Simulation summary

Compound	Space group	Case	Method	Result
Ge₄Se₃S	#2	C interstitial (Cᵢ), ordered phase of the alloy	DD-RSH-CAM	distance from the C atom to its nearest neighbour, S (charge +2) 1.79 Å; distance from the C atom to its nearest neighbour, S (charge +1) 1.77 Å; distance from the C atom to its nearest neighbour, S (charge 0) 1.78 Å; distance from the C atom to its nearest neighbour, S (charge -2) 1.75 Å
wurtzite CdS	P63mc	C on S's site	HSE06	distance from the C atom to its nearest neighbour, S (charge +3) 1.58 Å; displacement of the C atom from the lattice site (charge +3) 1.43 Å; distance from the C atom to its nearest neighbour, S (charge +2) 1.67 Å; displacement of the C atom from the lattice site (charge +2) 2.42 Å; distance from the C atom to its nearest neighbour, Cd (charge 0) 2.25 Å; displacement of the C atom from the lattice site (charge 0) 0.06 Å
1T-HfS2	P-3m1	C on S's site	r2SCAN+rVV10	distance from the C atom to its nearest neighbour, S (charge +2) 1.86 Å; displacement of the C atom from the lattice site (charge +2) 2.14 Å; distance from the C atom to its nearest neighbour, S (charge +1) 1.80 Å; displacement of the C atom from the lattice site (charge +1) 1.51 Å; distance from the C atom to its nearest neighbour, Hf (charge -2) 2.07 Å; displacement of the C atom from the lattice site (charge -2) 0.50 Å